Simulation summary

diamond-cubic Ge, Zn_i, at the measured lattice, charge +1, spin 1/2, about Td symmetry, nucleus: Ge with 4 Ge at 2.44 to 2.45 Å, 8.5 Å from the atom with the most spin, mean of 12 alike by DD-PBE0 on HSE06 geometries (remark: probably depends on the cell's size; the isotropic part lacks core polarization) → isotropic ⁷³Ge hyperfine coupling a -2.09 MHz, axial ⁷³Ge hyperfine coupling b (A∥ = a + 2b) -0.09 MHz
perfect crystal of fluorite NiSi2, stretched perpendicular to the (111) plane at 0 K, zero lateral and shear strain, smallest unit cell, which cannot slip, positive values tensile by RPBE → normal stress (at 48% strain) 23.5 GPa
bare Ir(111), band of the bend of CH bonded to two C and Ir (mixed with the C-C stretch of CH bonded to two C and Ir; the 2nd highest in wavenumber of 5 such; 2 modes per cell) at the reacting site before the step C5H5* + H* → CpH (earlier: CpH dissociates at a bond to H), 1.0 nm² cell by r2SCAN+rVV10 (remark: such values missed their lab check in r2SCAN+rVV10) → harmonic wavenumber of the band's lowest mode 1255 cm-1, harmonic wavenumber of the band's highest mode 1277 cm-1
RuTi in No. 221, vacancy-mediated osmium diffusion, substitutional on the Ru site, paired with V_Ru by PBEsol on r2SCAN geometries (remark: not checked against measurements) → solute-vacancy binding energy (positive if they attract) 0.04 eV
AlN with dual cation substitution by Ca (16.7%) and Zr (16.7%) in the layered-hexagonal (h-BN-type) phase, layers held planar, on a wurtzite-phase (0001) template at +3% epitaxial strain, single quasirandom Al32Ca8Zr8N48 supercell by HSE06 on r2SCAN+rVV10 geometries (remark: not checked against measurements) → energy relative to the wurtzite film 150.9 meV per formula unit
amorphous SiO2 with 2.1 OSiMe3 and 2.1 OH per nm², O atom (in C2HF3O2; bonded to C, and to Si of the surface) of reacted CF3COOH (turned into C3H4F3O2 (with CH3 from the slab, on Si)), coverage 0.69 per nm² by HSE06 ΔSCF on r2SCAN+rVV10 geometries (remark: its lab check passed, but had no case like this; one small patch, and a learned potential made the glass; the surface is metastable, as it has a lower form; other products may be lower) → core-level O 1s binding energy (from the vacuum level of the adsorbate-free surface, calibrated to one measured line) 537.07 eV, core-level O 1s binding-energy shift (relative to the substrate's own line) -0.47 eV
a shorted capacitor of tetragonal (P4mm) PbTiO3 (001) between VN(001) electrodes, 16 cation planes thick, ending in TiO2 below and PbO above, rock-salt VN strained to fit the film, abrupt single-domain model, polarized away from the top interface, planes counted from the interface that the polarization points away from by r2SCAN+rVV10 (remark: not checked against measurements; the electrode is strained by up to 5.3%) → mean cation Bader charge in cation plane 7 1.42 e, mean cation Bader charge in cation plane 8 2.28 e, mean cation Bader charge in cation plane 9 1.42 e, mean cation Bader charge in cation plane 10 2.28 e, mean cation Bader charge in cation plane 11 1.43 e, mean cation Bader charge in cation plane 12 2.27 e
gaseous W(SiMe3)F5, name: pentafluoro(trimethylsilyl)tungsten by binary-encounter-Bethe (BEB) theory on G0W0 levels//ωB97X-D3(BJ) (remark: not checked against measurements) → electron-impact ionization rate coefficient (Maxwellian electrons, kT = 2 eV) 2.5e-16 m³/s, electron-impact ionization rate coefficient (Maxwellian electrons, kT = 3 eV) 2.5e-15 m³/s, electron-impact ionization rate coefficient (Maxwellian electrons, kT = 5 eV) 2e-14 m³/s, electron-impact ionization rate coefficient (Maxwellian electrons, kT = 10 eV) 1.3e-13 m³/s
the aqueous equilibrium [In(C5H7O2)(H2O)4]²⁺ + C5H7O2⁻ ⇌ [In(C5H7O2)2(H2O)2]⁺ + 2 H2O, ligand, in any protonation state: acetylacetonate by ωB97M-V/SMD//B3LYP-D4 with 12 explicit outer waters (remark: this method missed its lab check; the method's mean absolute error on like measurements is 2.5 log units) → log10 of the binding constant at 25 °C 7.0, standard Gibbs energy of reaction at 25 °C -40.2 kJ/mol
SiH3Cl on the CH3O-modified TaSi2(10-12) slab (silicon termination, initial CH3O surface density 7.9 per nm²), cell cross-section 1.53 nm^2 by rev-vdW-DF2 (remark: the surface itself rearranges; an adsorbed state may be short-lived; it may split as it lands; the layer has a lower arrangement that the search missed; the search may have missed a lower arrangement of the layer; may include a further rebuilding of the surface) → shortest bond from adsorbate Si to surface Ta 2.52 Å, shortest bond from adsorbate Si to surface Si 2.87 Å, shortest bond from adsorbate H to surface Ta 1.85 Å, shortest bond from adsorbate Cl to surface Ta 2.65 Å, longest Si-H bond length within the adsorbate 1.82 Å, Si-Cl bond length within the adsorbate 2.34 Å
the reaction Al(CH3)3* → Al(CH3)2* + CH3* on Al/Ni-terminated NiAl(110) precovered with 3.2 PF3 per nm², 0.94 nm² cell by harmonic transition-state theory on RPBE//rev-vdW-DF2 → log10 of the backward rate constant in s⁻¹ (300 °C, per site at unit coverages) 4.7, log10 of the reaction probability per collision from the gas (300 °C, if the layer doesn't block it) -19.4
near-interface Si2O≡Si• center with added Cl in HfSiO4/Si(001), bottom interface Si(001)/HfSiO4, no. 2, 0.6 Å on the Si side by r2SCAN (remark: one site in one model; shallow levels aren't counted; a lower structure may be missing) → stable charge across the gap of Si 0.00 e